Calculated properties

Calculations on ZrMoWO8 [P3m1] with DFT-LDA (remark: doubtful: it includes the strain energy of another functional's geometry) yield a mixing enthalpy with respect to P-3m1 ZrMo2O8 and P-3m1 ZrW2O8 of 0.209 meV per atom.
Calculations on a neutral Zn vacancy in Ta4Ru5Zn [P4/mmm] (40-atom cell, from the pure elements) with r2SCAN meta-GGA yield a defect formation energy of 1.9 eV.
Calculations on a Si-on-In substitution in HfPdAgIn [#216] (1 in 8) with MS0 (remark: doubtful: it includes the strain energy of another functional's geometry) yield a substitution energy of 0.7 eV.
With HSE06 hybrid DFT, we obtain for the (001) surface of ZrTaO4 [P21/c] (10.5 Å film) an IP of 4.3 eV.